First-principles data

hybrid DFT (HSE06) gives NaMgTeI in P3m1 a computed band gap of 3.5 eV.
r²SCAN shifted to the HSE06 gap predicts that NH4AlBP2O8(OH) in P21/c has a refractive index at long wavelengths of 1.55, an electronic permittivity of 2.41, a refractive index at 589 nm of 1.56, a birefringence at long wavelengths of 0.011, a birefringence at 589 nm of 0.012 and a Abbe number of 94.
DFT (r2SCAN) predicts that Ni5Si in C2/m has a formation energy of -0.3 eV/atom.
r²SCAN+rVV10 predicts that BaLa2Se4 in Cmcm has a volume of 32 Å³/atom.
r²SCAN+rVV10 gives Ag3Br2Cl3 in Cm an electrons per atom (filled shells, Ag 4d) of 9.7, a band centre from the valence band top (filled shells, Ag 4d) of -3.04 eV, an electrons per atom (filled shells, Br 4p) of 5.4, a band centre from the valence band top (filled shells, Br 4p) of -2.33 eV, an electrons per atom (filled shells, Cl 3p) of 5.5 and a band centre from the valence band top (filled shells, Cl 3p) of -2.83 eV.
DFT (r2SCAN) gives TiIr6Zn5 in Cmmm an electrons per atom (filled shells, Ti 3d) of 2.8, a band centre from the Fermi level (filled shells, Ti 3d) of -2.90 eV, an electrons per atom (filled shells, Ir 5d) of 8.3, a band centre from the Fermi level (filled shells, Ir 5d) of -2.55 eV, an electrons per atom (filled shells, Zn 3d) of 9.9 and a band centre from the Fermi level (filled shells, Zn 3d) of -6.91 eV.
DFT (r2SCAN) gives K4IrO6 in R-3c a nearest neighbours (Ir–O) of 1.88 Å and a nearest neighbours (K–O) of 2.61 Å.
DFT (r2SCAN) predicts that AgZnPO4 in I-4 has an electron mass (in the ab plane) of 0.44 m_e and an electron mass (along c) of 0.46 m_e.